tetragonal thallium monosulfide in I4/mcm, Cd replacing Tl (Cd_Tl) (4-fold site), 1 out of 16 by AM05 (remark: doubtful: it includes the strain energy of another functional's geometry) → substitution energy -0.2 eV
Ca2Rh6B (calcium rhodium boride) in Fm-3m, neutral Rh vacancy (V_Rh), 36-atom host supercell, chemical potentials taken from the elemental phases by PBEsol → formation energy 1.3 eV
Fe11Si (iron silicide) in Cmmm, (010) slab, film thickness 5.9 Å by r²SCAN → surface energy 2.7 J/m²
Sb8Se3 in C2/m, Te substituting for Se (3-fold site), 1 in 9 by PET-OMat-S (machine-learned potential) (remark: doubtful: it includes the strain energy of another functional's geometry) → substitution energy 0.1 eV